Computed values

We ran HSE06 on Nb$_3$CrMo$_4$ (No. 123) and found that its E$_f$ is 0.07 eV per atom. When Zn$_2$ScIn$_3$O$_8$ (No. 166) is calculated with LDA, the E$_f$ is -2.10 eV per atom.